the InP(100) (F-43m)/CdS(100) (F-43m) interface, coincidence cell 2 was studied in r2SCAN+rVV10 with HSE06 band edges (remark: this method missed its lab check), where its CBM of InP relative to CdS equals -0.12 eV. As measured, the interface of CdS with InP has a conduction band offset of 0.56 eV (in size, p-InP on N-CdS, C-V intercept). Within r2SCAN+rVV10 with dielectric-dependent hybrid r2SCAN band edges, the AlSb(110) (F-43m)/ZnTe(110) (F-43m) interface (remark: this method missed its lab check) is found to have a CBM of AlSb relative to ZnTe of -0.06 eV. Within r2SCAN+rVV10 with dielectric-dependent hybrid r2SCAN band edges, F-43m GaSb(110) on F-43m AlSb(110) (remark: this method missed its lab check) is found to have a CBM of GaSb relative to AlSb of -0.57 eV. Measurements on the interface of GaSb with AlSb find a conduction band offset of 0.5 eV (AlSb's edge is the higher, superlattice). the CuInS2(110) (I-42d)/AlAs(110) (F-43m) interface was studied in r2SCAN+rVV10 (remark: this method missed its lab check), where its CBM of CuInS2 relative to AlAs equals -1.03 eV. Within DFT-HSE06, F-43m CdSe(110) on I-42d CuInTe2(110) (remark: this method missed its lab check) is found to have a CBM of CdSe relative to CuInTe2 of -0.61 eV. the CdS(110) (F-43m)/BeTe(110) (F-43m) interface was studied in DFT-HSE06 (remark: this method missed its lab check), where its CBM of CdS relative to BeTe equals -1.75 eV. the CuAlTe2(110) (I-42d)/CuGaTe2(110) (I-42d) interface was studied in r2SCAN+rVV10 with HSE06 band edges (remark: this method missed its lab check), where its CBM of CuAlTe2 relative to CuGaTe2 equals 0.62 eV. Within r2SCAN+rVV10 with HSE06 band edges, the CuGaSe2(110) (I-42d)/GaP(110) (F-43m) interface (remark: this method missed its lab check) is found to have a CBM of CuGaSe2 relative to GaP of -0.69 eV.